| formula | space group | system | functional | result | measured |
|---|---|---|---|---|---|
| Sn4Cu3U3 | I-43d | - | r2SCAN | DOS at E_F 0.67 per eV per atom | - |
| La2RaF8 | C2/m | - | r2SCAN | principal component of the electric field gradient at the radium site 11.5 ×10²¹ V/m²; asymmetry parameter of the electric field gradient at Ra 0.25; principal component of the electric field gradient at the lanthanum site 8.47 ×10²¹ V/m²; asymmetry parameter of the electric field gradient at La 0.26; absolute value of eQV_zz/h at the lanthanum nucleus 42.2 MHz; highest-frequency La NQR line 8.98 MHz | - |
| Co6Bi4O19 | R3 | - | r²SCAN+U | ρ 7.92 g/cc | - |
| Bi12Pt4Ca | Im-3 | - | r²SCAN+rVV10 | electron occupation of the 5d subshell per platinum atom 9.0; centre of gravity of the occupied Pt 5d states with respect to the Fermi energy -3.75 eV; electron occupation of the 6s subshell per bismuth atom 1.9; centre of gravity of the occupied Bi 6s states with respect to the Fermi energy -11.15 eV; electron occupation of the 6p subshell per bismuth atom 3.2; centre of gravity of the occupied Bi 6p states with respect to the Fermi energy -3.16 eV | - |
| Ru2Tb3Ge3 | Cmcm | - | r2SCAN | CIE 1976 lightness 71; CIELAB a* 2; CIE 1976 b* coordinate 0.00; chroma (C*_ab) 2 | - |
| HgNaCsTe2 | I-4m2 | - | r²SCAN+rVV10 | E_form -0.87 eV atom⁻¹ | - |
| SnCu2Zr2 | P4/mbm | - | r2SCAN | electron occupation of the 4d subshell per zirconium atom 3.1; centre of gravity of the occupied Zr 4d states with respect to the Fermi energy -2.09 eV; electron occupation of the 3d subshell per copper atom 9.6; centre of gravity of the occupied Cu 3d states with respect to the Fermi energy -3.67 eV; electron occupation of the 5s subshell per tin atom 1.4; centre of gravity of the occupied Sn 5s states with respect to the Fermi energy -8.35 eV | - |
| C18H15Cl2NO3 | P-1 | - | r2SCAN | r2SCAN E_g w/o SOC 2.52 eV | - |
| K2Na2Sb2F10·3H2O | Cmcm | 121Sb Mössbauer spectrum | r2SCAN | Sb isomer shift δ (vs. InSb) -5.78 mm/s; Sb Mössbauer quadrupole coupling constant e²qQ 12.15 mm/s; principal component of the electric field gradient at the antimony site -27.7 ×10²¹ V/m²; asymmetry parameter of the electric field gradient at Sb 0.16 | - |
| EuCe3O4Cl4 | Pmm2 | - | r²SCAN+U | electron occupation of the 4f subshell per europium atom 6.5; centre of gravity of the occupied Eu 4f states with respect to the Fermi energy -0.71 eV; electron occupation of the 2p subshell per oxygen atom 4.7; centre of gravity of the occupied O 2p states with respect to the Fermi energy -3.63 eV; electron occupation of the 3p subshell per chlorine atom 5.4; centre of gravity of the occupied Cl 3p states with respect to the Fermi energy -4.15 eV | - |
| GaMn4MgC2 | P-6m2 | - | r2SCAN | real part of the dielectric function at 633 nm 5.1; imaginary dielectric function ε_2(633 nm) 19 | - |
| Ga2RuSr2 | C2/m | - | r2SCAN | E_form -0.34 eV atom⁻¹ | - |
| RuTaGe | P-6m2 | - | r2SCAN | shortest Ru–Ge bond length 2.46 Å; shortest Ta–Ru bond length 2.86 Å | - |
| Al3CuIr2Zr2Hf | Amm2 | - | r2SCAN | interband imaginary permittivity ε″ at 0.5 eV 14; interband imaginary permittivity ε″ at 0.75 eV 28; interband imaginary permittivity ε″ at 1 eV 44; interband imaginary permittivity ε″ at 1.25 eV 39; interband imaginary permittivity ε″ at 1.5 eV 38; interband imaginary permittivity ε″ at 2 eV 23 | - |
| rock-salt PbSe | Fm-3m | - | HSE06+SOC | average electron effective mass 0.07 m_0 | electron mass = 0.3 m_e (NaCl type, 300 K, density-of-states) |
| PuPb2KBr8 | P2/m | - | r²SCAN+U | plutonium site moment 4.81 Bohr magnetons | - |